We ran r2SCAN+rVV10 on a loss peak (mostly the umbrella of CH3 bonded to Si) in the infrared difference spectrum (after less before, reacting groups only, field normal to the surface, 20 cm-1 line width) of the step O-SiMe3* + MgCp2 → O-Mg(C5H5)* + Si(C5H5)Me3 (earlier: SiMe3(NMe2) binds at O-H and loses NMe2 as HNMe2) on alpha-cristobalite SiO2 (101) surface carrying 4.9 × 10¹⁴ single silanols/cm² (A_cell = 1.6 nm²) (remark: not checked against measurements; the product may have lower forms) and found that its infrared (IR) absorption intensity lost per simulation cell, as for one line of the same height is 15 km/mol.